Calculated properties

r2SCAN+rVV10 gives the (201) facet of Ca3SrTe4 [Cmmm, no. 65] (Ca3SrTe4-terminated, with Ca3SrTe4 beneath) an E_surf of 0.45 J m-2. r2SCAN+rVV10 predicts that the (010) facet of Cu2HgSe2SiTe2 [Fmm2, no. 42] (terminated by half a plane of Cu, with Te beneath) has an E_surf of 0.62 J m-2. DFT (r2SCAN) predicts that the (110) facet of GaNi3 [Pm-3m, no. 221] (terminated by half a plane of NiGa, with 2 Ni beneath) has an E_surf of 2.22 J m-2. DFT (r2SCAN) gives the (001) facet of As2CaCo2 [I4/mmm, no. 139] (terminated by half a plane of Ca, with As beneath) an E_surf of 0.84 J m-2. DFT (r2SCAN) gives the (10-11) surface of Ba2H3I [P-3m1] (ending in half a plane of H over H and Ba2I) an E_surf of 0.32 J m-2. DFT (r2SCAN) predicts that the (10-4) facet of Pd7Se2 [P21/c, no. 14] (Se-terminated, with 2 Pd beneath) has an E_surf of 0.93 J m-2. DFT (r2SCAN) gives the (01-12) facet of dolomite-type B2MgO6Sn (terminated by half a plane of B2O2, with 2 O beneath) an E_surf of 1.11 J m-2. DFT (r2SCAN) gives the (111) surface of TaRuPd2 [P4/mmm] (ending in TaRuPd2 over TaRuPd2) an E_surf of 2.21 J m-2. DFT (r2SCAN) predicts that the (100) surface of MgHfZrPd [P4mm] (ending in half a plane of ZrPd over MgHf) has an E_surf of 1.82 J m-2. DFT (r2SCAN) predicts that the (001) facet of Ir2MgO6 [P42/mnm, no. 136] (terminated by half a plane of MgO2, with IrO2 beneath) has an E_surf of 1.95 J m-2. DFT (r2SCAN) gives the (110) facet of CNZr2 [P4/mmm, no. 123] (CNZr2-terminated, with CNZr2 beneath) an E_surf of 1.56 J m-2. DFT (r2SCAN) predicts that the (0001) surface of ZrAgAl [P-6m2] (ending in half a plane of Zr over AgAl) has an E_surf of 1.69 J m-2. r2SCAN+U gives the (10-10) facet of Mn2Na14O9 [P-3, no. 147] (Na-terminated, with NaO beneath) an E_surf of 0.72 J m-2. DFT (r2SCAN) gives the (001) surface of Zr2CoH5 [P4/ncc] (ending in CoH (out of CoH2) over 4 H) an E_surf of 1.46 J m-2. r2SCAN+U predicts that the (100) facet of Ba3Mo2O7 [I4/mmm, no. 139] (Ba3Mo2O7-terminated, with Ba3Mo2O7 beneath) has an E_surf of 0.97 J m-2. r2SCAN+rVV10 gives the (101) facet of Ba2PdS3 [Immm, no. 71] (Ba-terminated, with S beneath) an E_surf of 0.82 J m-2. r2SCAN+rVV10 predicts that the (010) facet of C28H22CuN8O6 [P-1, no. 2] (terminated by half a plane of H, with H beneath) has an E_surf of 0.20 J m-2. r2SCAN+U gives the (001) surface of BaMn(PO4)F2 [P21/c] (ending in O over O (out of BaPO), F, BaP (out of BaPO) and O) an E_surf of 0.68 J m-2. DFT (r2SCAN) gives the (001) surface of ScNb2O6 [P21/c] (ending in O over Nb) an E_surf of 0.93 J m-2. DFT (r2SCAN) gives the (110) surface of BaTe2O6 [Cmcm] (ending in O (out of BaO) over Te, 2 O, Ba (out of BaO) and 2 O) an E_surf of 0.60 J m-2. DFT (r2SCAN) predicts that the (110) surface of CoPd2Se2 [Ibam] (ending in half a plane of Pd over Se) has an E_surf of 0.83 J m-2. DFT (r2SCAN) predicts that the (100) facet of AlGaO3 [Pna21, no. 33] (terminated by 2 O (out of Ga2Al2O3), with Ga2Al2O (out of Ga2Al2O3) and 6 O beneath) has an E_surf of 1.72 J m-2. DFT (r2SCAN) gives the (10-2) facet of B4LaO12Sc3 [C2/c, no. 15] (terminated by half a plane of B4O12, with LaSc3 beneath) an E_surf of 1.34 J m-2. r2SCAN+U gives the (110) surface of alpha-MnMoO4 [C2/m] (ending in O over O and Mn2O4) an E_surf of 0.26 J m-2.